Simulation summary

orthorhombic PtSi [Pnma], Re substituting for Pt, 1 in 16
functional: PBEsol
substitution energy: 0.69 eV

Sb4AsTe7 [P-3m1], germanium-for-arsenic substitution, substitution level 1/4
functional: PET-OMAD-S (machine-learned potential)
remark: doubtful: it includes the strain energy of another functional's geometry
substitution energy: -0.55 eV

Y6RhZn [C2/m], Ag substituting for Zn, 1 in 4
functional: r²SCAN+SOC
remark: doubtful: it includes the strain energy of another functional's geometry
substitution energy: 0.25 eV

D022 tantalum trialuminide [I4/mmm], antimony-for-aluminum substitution (site 1 of 2), substitution level 1/27
functional: rev-vdW-DF2
remark: doubtful: it includes the strain energy of another functional's geometry
substitution energy: 2.29 eV

ScMnNi4 [F-43m], lithium-for-nickel substitution, substitution level 1/16
functional: MACE-MPA-0 (machine-learned potential)
substitution energy: 0.72 eV

TiNbFe4 [F-43m], osmium-for-iron substitution, substitution level 1/16
functional: mBEEF
remark: doubtful: it includes the strain energy of another functional's geometry
substitution energy: -0.28 eV

A15 Nb3Pt [Pm-3n], Al substituting for Nb, 1 in 24
functional: HSE06
substitution energy: -0.67 eV

KMgTlSiTe4 [I222], bromine-for-tellurium substitution, substitution level 1/16
functional: HSE06
substitution energy: -0.01 eV

CdHg2S2Se [Cmc21], P substituting for S, 1 in 12
functional: r²SCAN+SOC
remark: doubtful: it includes the strain energy of another functional's geometry
substitution energy: 1.63 eV

Ni7GaAs2 [I4/mmm], aluminum-for-arsenic substitution, substitution level 1/10
functional: r2SCAN
substitution energy: 0.41 eV

CdI2-type nickel dioxide, phosphorus-for-oxygen substitution, substitution level 1/18
functional: LDA
remark: doubtful: it includes the strain energy of another functional's geometry
substitution energy: -1.58 eV

RhPt4 [R-3m], Pd substituting for Pt (next to 12 Pt), 1 in 28
functional: HSE06
remark: doubtful: it includes the strain energy of another functional's geometry
substitution energy: -0.12 eV

V5W4 [P-3m1], Nb substituting for W (next to 8 V), 1 in 16
functional: HSE06
substitution energy: 0.27 eV

Mg3Pd2Ag3 [P-62m], cadmium-for-magnesium substitution, substitution level 1/9
functional: r2SCAN
substitution energy: 0.39 eV

V3Mo8 [C2/m], Nb substituting for V (site 2 of 2), 1 in 9
functional: r²SCAN+rVV10
substitution energy: 0.19 eV

Sr2MgCu3As4 [C222], Au substituting for Cu (5-fold site), 1 in 9
functional: HSE06
remark: doubtful: it includes the strain energy of another functional's geometry
substitution energy: 0.35 eV